DFT results

[PBEsol] ordered Zr₀.₅Ti₁.₅CrN₃ (P2/m), substitutional C impurity at the N site (next to 4 Cr and 2 Ti), with 16.7% carbon: lattice constant a = 5.225 Å, lattice constant b = 3.015 Å, lattice constant c = 7.259 Å, mean distance from the doped site to its 6 nearest neighbours = 2.102 Å, change in volume per atom = 0.757 %
[r2SCAN+D3(BJ)] ZrPtSe₃Te (P3m1): lattice constant a = 3.818 Å, lattice constant c = 11.77 Å
[PBE] scandium iron germanide ScFeGe (P31m), substitutional Cr impurity at the Fe site, substitution level 1/9: lattice constant a = 6.527 Å, lattice constant c = 3.948 Å, mean distance from the doped site to its 6 nearest neighbours = 2.587 Å, change in volume per atom = 0.876 %
[PBEsol] W-Ni compound WNi (P4/mmm): lattice constant a = 2.652 Å, lattice constant c = 3.688 Å